- bare GaN(10-10), O atom (in ClMoO2; bonded to Mo, and to Ga of the surface) of the adsorbed product of the step MoO2Cl2 → MoO2Cl* + Cl*, coverage 1.01 per nm²: r2SCAN on r2SCAN+rVV10 geometries (remark: the product may have lower forms; less sure, as electrons probably drifted into a level that the hole pulls down) q_Bader(O) with the core hole (hole charge included) -0.66 e, Bader electron gain ΔN of the adsorbate in response to core ionization (overestimates the transferred charge) 0.50
- single O atom inserted into amorphous Ta50C25N25, in one cell, at the most stable site, with nearby atoms Ta 2.11, Ta 2.13, Ta 2.14, Ta 2.38 Å away: r²SCAN (remark: a most stable site has a host atom moved to another place, and a lower one may have been missed; a learned potential made the glass) net Bader charge of the oxygen atom -1.31 e, approximate partial atomic volume of oxygen -0.7 Å³, displacement of the most displaced host atom (N) 2.55 Å
- (0001)-oriented α-Al2O3 with its surface hydroxylated to 15.3 bridging OH per nm², surface O atom (bonded to H and 2 Al, and to Al of the adsorbate; donating 2 H bonds to O; 0.1 Å above the adsorbate-free surface's top heavy atom) beside intact adsorbed AlHMe2, coverage 0.73 per nm²: r2SCAN on r2SCAN+rVV10 geometries ground-state partial charge on O from Bader analysis -1.59 e, q_Bader(O) with the core hole (hole charge included) -1.01 e
- Si2N2O (space group Cmc21), C on N's site next to a vacancy of O, charge -1: r²SCAN net Bader charge of one oxygen atom located 4.0 Å from the centre of the defect -1.64 e